Calculated properties

We ran PBEsol on the band of the antisymmetric C-H stretch of CH3 bonded to N (2 modes per cell) at the reacting site before the step NMe2* + H* → HNMe2 (earlier: HNMe2 dissociates at a bond to H) on bare Mo(110) surface (computational cell 1.1 nm² in area) (remark: such values missed their lab check in r2SCAN+rVV10) and found that its intensity-weighted mean harmonic frequency is 2964 cm-1.
We ran DD-PBE0 on HSE06 geometries on iron replacing gallium complexed with fluorine at an interstitial site in α-gallium(III) nitride (charge -1, spin 5/2, about Cs symmetry, nucleus: Fe with 1 F at 1.95 Å and 4 N at 1.98 to 2.06 Å, part of the defect and with the most spin) and found that its Voronoi atomic spin population ρ is 4.098 electrons.
We ran r2SCAN+rVV10 on the ligand transfer F* + AlCl(CH3)2 → Cl* + AlF(CH3)2, which hands Cl to a top La atom (originally bonded to 9 F; already with 2 Cl in place of as many F) on LaF3(0001) (1.33 nm² cell) (remark: the saddle may be that of another motion) and found that its QTAIM charge of the reacting F atom in the transition state is -0.88 e, its QTAIM charge of the reacting Al atom in the transition state is 2.42 e and its QTAIM charge of the reacting Cl atom in the transition state is -0.75 e.
We ran LC-ωPBE-D3(BJ)/SMD//B3LYP-D4 with no outer waters and a literature proton hydration energy on the deprotonation of [Ce(HO2)2(H2O)5]²⁺ in water to give [Ce(HO2)(O2)(H2O)5]⁺ and H⁺ (ligand, in any protonation state: peroxide) (remark: the same calculation in ωB97M-V/SMD missed its lab check; the method's mean absolute error on like measurements is 4.1 log units) and found that its acid ionization constant (pK_a) at 25 °C is -1.3.